Compound, Symmetry, Functional, Result
Sr₂Cu₃Ga₂ intermetallic, "C2/m, no. 12", r2SCAN, 3d orbital population per Cu atom (occupied states) 9.8; band center ε_3d − EF of occupied Cu states -3.10 eV; 4s orbital population per Ga atom (occupied states) 1.5; band center ε_4s − EF of occupied Ga states -6.33 eV; 4p orbital population per Ga atom (occupied states) 3.0; band center ε_4p − EF of occupied Ga states -2.33 eV
Nb3Ru4Sn, Pmma, r2SCAN, 5p orbital population per Sn atom (occupied states) 2.7; band center ε_5p − EF of occupied Sn states -4.57 eV
RaMg2As2, P-3m1, r2SCAN+rVV10, 4s orbital population per As atom (occupied states) 1.8; mean energy of the filled arsenic 4s states measured from the valence band edge -9.50 eV; 4p orbital population per As atom (occupied states) 5.0; mean energy of the filled arsenic 4p states measured from the valence band edge -1.49 eV
CaY₅Rh₆ intermetallic, "Immm, no. 71", r2SCAN, 4d orbital population per Y atom (occupied states) 2.0; band center ε_4d − EF of occupied Y states -2.44 eV; 4d orbital population per Rh atom (occupied states) 8.5; band center ε_4d − EF of occupied Rh states -2.31 eV